1. L12 ScGa3 (Pm-3m): LAK (remark: not checked against measurements) spin-summed Fermi surface area 31.3 Å⁻², average Fermi velocity 9.69 ×10⁵ m/s, Fermi-level DOS per atom 0.406 states/(eV atom)
2. orthorhombic Ir1 Zr1 (Cmcm, orthorhombic): r2SCAN + SOC (remark: not checked against measurements) spin-summed Fermi surface area 16.8 Å⁻², average Fermi velocity 5.94 ×10⁵ m/s, Fermi-level DOS per atom 0.352 states/(eV atom)
3. hexagonal Cu1 Ga1 Zr1 (P63/mmc, hexagonal): RPBE (remark: not checked against measurements; the lattice has imaginary phonons at 295 K in one or more functionals) spin-summed Fermi surface area 28.5 Å⁻², average Fermi velocity 3.87 ×10⁵ m/s, Fermi-level DOS per atom 0.931 states/(eV atom)
4. L12 NbRu3: TASK (remark: not checked against measurements) spin-summed Fermi surface area 63.2 Å⁻², average Fermi velocity 6.87 ×10⁵ m/s, Fermi-level DOS per atom 0.960 states/(eV atom)
5. B2 CuBe: RPBE (remark: not checked against measurements) spin-summed Fermi surface area 46.6 Å⁻², average Fermi velocity 11.5 ×10⁵ m/s, Fermi-level DOS per atom 0.253 states/(eV atom)
6. D022 Al3Hf, D0₂₂ phase: HSE06 hybrid DFT (remark: not checked against measurements) spin-summed Fermi surface area 19.9 Å⁻², average Fermi velocity 8.86 ×10⁵ m/s, Fermi-level DOS per atom 0.252 states/(eV atom)
7. cubic Ge1 Ni2 Zn1 (Fm-3m, cubic): DFT (PBEsol) (remark: not checked against measurements) spin-summed Fermi surface area 42.7 Å⁻², average Fermi velocity 6.71 ×10⁵ m/s, Fermi-level DOS per atom 0.463 states/(eV atom)
8. ε-dititanium nitride (P42/mnm, tetragonal): r2SCAN + SOC (remark: not checked against measurements) spin-summed Fermi surface area 23.7 Å⁻², average Fermi velocity 4.09 ×10⁵ m/s, Fermi-level DOS per atom 0.454 states/(eV atom)
9. MoPt (Pmma): r2SCAN meta-GGA (remark: not checked against measurements) spin-summed Fermi surface area 30.9 Å⁻², average Fermi velocity 5.51 ×10⁵ m/s, Fermi-level DOS per atom 0.681 states/(eV atom)
10. B2 PdIn: HSE06 hybrid DFT (remark: not checked against measurements) spin-summed Fermi surface area 33.6 Å⁻², average Fermi velocity 13.8 ×10⁵ m/s, Fermi-level DOS per atom 0.263 states/(eV atom)
11. purple plague (AuAl2): TASK (remark: not checked against measurements) spin-summed Fermi surface area 29.6 Å⁻², average Fermi velocity 12.8 ×10⁵ m/s, Fermi-level DOS per atom 0.279 states/(eV atom)
12. hexagonal B2 Lu1 Ru3 (P6/mmm, hexagonal): TASK (remark: not checked against measurements; the lattice has imaginary phonons at 295 K in one or more functionals) spin-summed Fermi surface area 27.8 Å⁻², average Fermi velocity 4.95 ×10⁵ m/s, Fermi-level DOS per atom 0.556 states/(eV atom)
13. hexagonal Ge2 Ni3 Sr1 (P63/mmc, hexagonal): TASK (remark: not checked against measurements) spin-summed Fermi surface area 23.0 Å⁻², average Fermi velocity 6.72 ×10⁵ m/s, Fermi-level DOS per atom 0.403 states/(eV atom)
14. half-Heusler MgPdSb: LAK (remark: not checked against measurements) spin-summed Fermi surface area 26.7 Å⁻², average Fermi velocity 9.31 ×10⁵ m/s, Fermi-level DOS per atom 0.395 states/(eV atom)
15. tetragonal dicopper antimonide (P4/nmm, tetragonal): r2SCAN + SOC (remark: not checked against measurements) spin-summed Fermi surface area 25.4 Å⁻², average Fermi velocity 9.98 ×10⁵ m/s, Fermi-level DOS per atom 0.269 states/(eV atom)
16. CsCl-type IrAl: TASK (remark: not checked against measurements) spin-summed Fermi surface area 12.6 Å⁻², average Fermi velocity 10.1 ×10⁵ m/s, Fermi-level DOS per atom 0.165 states/(eV atom)
17. Heusler Au2ScAl: RPBE (remark: not checked against measurements; the lattice has imaginary phonons at 295 K in one or more functionals) spin-summed Fermi surface area 28.9 Å⁻², average Fermi velocity 7.69 ×10⁵ m/s, Fermi-level DOS per atom 0.502 states/(eV atom)
18. ε-Cu3Sn (Pmmn, orthorhombic), with b the longer of the a and b axes: LAK (remark: not checked against measurements) spin-summed Fermi surface area 31.5 Å⁻², average Fermi velocity 11.1 ×10⁵ m/s, Fermi-level DOS per atom 0.251 states/(eV atom)
19. B19 WIr (Pmma, orthorhombic): LAK (remark: not checked against measurements) spin-summed Fermi surface area 38.9 Å⁻², average Fermi velocity 6.81 ×10⁵ m/s, Fermi-level DOS per atom 0.582 states/(eV atom)